First-principles data

GaScN2 in P-3m1; HSE06 (remark: doubtful); directional harmonic mean hole mass ⟨1/m_h*⟩⁻¹: 0.848 m_0
In4NAs2Sb in P-4m2, #115; HSE06; calculated energy gap: 0.0 eV
LaCrO4 in I41/a, spins alternating (001) planes; r2SCAN; crystallographic density D_x: 5.259 g/cm3; average distance from each atom to its closest neighbor: 1.847 Å
LaGa6Al in P4/mmm, #123, +1% uniaxial strain along [110]; r2SCAN (remark: doubtful); density of states within about 0.2 eV of the Fermi energy: 0.353 states/eV per atom; energy difference ΔE with respect to the unstrained lattice: -0.458 meV per atom
Ba2ZrTiN4 in P4mm, #99; PET-MAD-S 1.6 (machine-learned potential); polycrystalline shear modulus in the Voigt-Reuss-Hill approximation: 49.88 GPa; E_Hill: 129.1 GPa; c11: 168.0 GPa; c12: 123.4 GPa; c13: 64.10 GPa; c33: 130.4 GPa
TaRuCoAl in Pmmm; HISS; density of states within about 0.2 eV of the Fermi energy: 0.298 states/eV per atom; spin polarization near E_F: 82.92 %; largest local spin magnetic moment μ_spin: 1.601 μB
NaRhS2 in R3m, #160; HSEsol+SOC; average volume per atom: 17 Å^3/atom
CMn2 in C2/m, #12, spins parallel; r2SCAN; density of states within about 0.4 eV of the Fermi energy: 0.558 states/eV per atom; spin polarization near E_F: -21.17 %; largest local spin magnetic moment μ_spin: 2.500 μB
FeCoRuGe in P3m1, P3m1 order with 33% unlike pairs; HSE06; calculated energy gap: 0.0 eV
YPS in P21/m, #11, -2% biaxial strain in the (001) plane; PBEsol (remark: doubtful); directional harmonic mean hole mass ⟨1/m_h*⟩⁻¹: 4.226 m_0
YTiZr6Cu4 in I4mm, #107; PBEsol; c33: 144.9 GPa; c44: 54.79 GPa; Poisson's ratio (Hill): 0.317; longitudinal sound velocity v_l (polycrystalline): 4.909 km/s; v_t (polycrystal): 2.540 km/s; elastic Debye temperature θ_D: 318.8 K
strontium hexafluorogermanate in R-3, #148; r2SCAN; electron effective mass: 0.64 m_0